Calculated properties

Q: What does rev-vdW-DF2 give for the NHCH₂CH₂N adsorbate on the Al/Ni-terminated NiAl(110) facet?
A: The smallest bond length between N of the adsorbate and Al of the surface is 1.90 Å, the smallest bond length between N of the adsorbate and Ni of the surface is 1.99 Å, the d_max(N-C) within the adsorbate is 1.48 Å, the d_max(C-H) within the adsorbate is 1.11 Å, the length of the C–C bond in the adsorbed state is 1.53 Å and the d_N–H of the adsorbed species is 1.03 Å.

Q: What does rev-vdW-DF2 give for CH₃N(ads) on RuAl(100) with Al termination?
A: The smallest bond length between N of the adsorbate and Al of the surface is 1.89 Å, the d_max(C-H) within the adsorbate is 1.12 Å and the d_C–N of the adsorbed species is 1.45 Å.